The reaction O-H* + ZnEt2 → O-ZnEt* + C2H6 (first ligand exchange) on α-cristobalite SiO2(101) with 2.4 OSiMe3 and 2.4 OH per nm² (1.63 nm² cell) was studied in HSE06-D3(BJ)//r2SCAN+rVV10, where its calculated thin-slab Eg including surface states prior to reaction equals 6.73 eV, its position of the slab's highest filled level on the vacuum scale prior to the reaction step equals -7.51 eV, its E_LUMO of the slab vs. vacuum (before the step) equals -0.79 eV, its calculated band gap of the thin slab at the transition state (surface states included) equals 5.72 eV, its calculated band gap of the thin slab after the reaction step (surface states included, any gas-phase product removed) equals 6.22 eV and its E_HOMO − E_vac of the slab after the reaction step with any gaseous product removed equals -7.02 eV.